First-principles data

## PdPt₄ (No. 12), P = 4 GPa
OFR2 results
density of states N(E) averaged over approximately EF ± 0.2 eV: 1.800 states/eV per atom

## Ti₂Co₄ZnAl (No. 123)
DFT (PBEsol) results
density of states N(E) averaged over approximately EF ± 0.2 eV: 0.595 states/eV per atom

## RuCoNi₂ (No. 44), -0.75% [001] uniaxial strain
r2SCAN meta-GGA results
density of states N(E) averaged over approximately EF ± 0.2 eV: 0.890 states/eV per atom
⟨vF⟩: 3.030 10⁵ m/s
spin polarisation of the electronic states near the Fermi level: -52.52 %
maximum local spin moment: 1.867 μ_B

## MoRh₈ (No. 139), (001) biaxial strain, ε = -3%
SCAN results
density of states N(E) averaged over approximately EF ± 0.2 eV: 0.957 states/eV per atom

## Al₃Cu₇ (No. 8), using the Ni₃Cu₇ cell parameters
BEEF-vdW results
density of states N(E) averaged over approximately EF ± 0.2 eV: 0.286 states/eV per atom

## Zr₂TiRh₃ (No. 71), uniaxial strain ∥ [001]: +4.5%, transverse dimensions constant
r2SCAN meta-GGA results
density of states N(E) averaged over approximately EF ± 0.2 eV: 0.412 states/eV per atom
axial stress under uniaxial loading (tensile positive): 10.20 GPa

## Y₂Sc₂O (No. 123), P = 8 GPa
HSE06 hybrid DFT results
density of states N(E) averaged over approximately EF ± 0.2 eV: 0.579 states/eV per atom

## CeYNi₂Bi₂ (No. 115)
DFT (PBEsol) results
remark: doubtful
density of states N(E) averaged over approximately EF ± 0.2 eV: 1.312 states/eV per atom